Q: What does MS2 give for tetragonal HfGeO4 [P-4m2]?
A: The conduction-band effective mass is 0.25 mₑ.

Q: What does LAK give for rhombohedral Na2MnV3O8 [R3] (remark: not the ground state; doubtful: it includes the strain energy of another functional's geometry)?
A: The E_f is -2.47 eV per atom.

Q: What does PBEsol give for orthorhombic Fe3C [Pnma] ((100)-plane biaxial strain: -0.75%)?
A: The first-shell Fe bond distance (max.) is 1.972 Å.

Task: estimate the PBE result for SrCu2O2 [I41/amd] (-0.8% biaxial strain in the (001) plane).
Answer: V/N 15.0 Å^3/atom

Q: What does PBEsol give for orthorhombic ordered W0.5Mo0.5O3 [Cmm2]?
A: The V/N is 13.9 Å^3/atom.

Q: What does LDA give for trigonal YIn2N3 [P-3m1]?
A: The V/N is 12.8 Å^3/atom.

Task: estimate the PET-OMAD-S (machine-learned potential) result for tetragonal ordered Cu2Sb0.5As0.5 [P4mm] ([100] axis strained uniaxially by +2%).
Answer: E_strained − E_unstrained 1.818 meV atom⁻¹ and axial stress under uniaxial loading (tensile positive) 2.007 GPa

Task: estimate the PBEsol result for monoclinic KLiMn3O6 [C2] (at 4 gigapascals) (remark: doubtful).
Answer: conduction-band effective mass 3.42 mₑ

Task: estimate the LDA result for monoclinic In2Ga2Se3Te [Cm] ((100)-plane biaxial strain: +3%).
Answer: E_strained − E_unstrained 12.64 meV atom⁻¹ and average in-plane stress (tensile positive) 2.383 GPa

Q: What does PBE give for cubic HfMoSi [F-43m]?
A: The V/N is 19.4 Å^3/atom.

Task: estimate the PET-MAD-S 1.6 (machine-learned potential) result for AuAgZn2 [Fm-3m].
Answer: lowest optical phonon frequency at Γ (imaginary shown as negative) 90.23 1/cm

Task: estimate the PBE result for tetragonal RuPb2SbO6 [P4/mmm] (at 4 gigapascals).
Answer: lattice parameter along the a axis 5.782 Å, c-axis length 3.926 Å, ρ_calc 9.278 g/cm^3, average nearest-neighbor distance 2.154 Å and mean distance between the ruthenium site and the 6 closest atoms 2.042 Å